DFT-PBEsol predicts that the (10-2) surface of ZrTaCo2 (P21/m) (no spin) has a WF of 4.16 eV.
G0W0@r²SCAN predicts that K2TbNb5O15 (#127) (remark: 4f levels left out) has a lowest direct E_g^QP (G0W0 from r2SCAN) of 3.86 eV and an E_g,dir − E_g (G0W0 on r2SCAN) of 0.34 eV.